Simulation summary

An added C atom (bonded to 1 C at 1.31 Å and 2 Si at 1.83 to 1.84 Å; 6.8 Å into the 4H-SiC from the interface at the Si face (0001) of 4H-SiC) at interstitial C (charge +1; spin moment 1 μB; 6.8 Å into the 4H-SiC from the interface at the Si face (0001) of 4H-SiC) in a stack of SiO2/4H-SiC structure with polar interfaces was studied in HSE06 (remark: one small model of the interface), where its IAO partial charge on C in the ground state equals -0.44 e.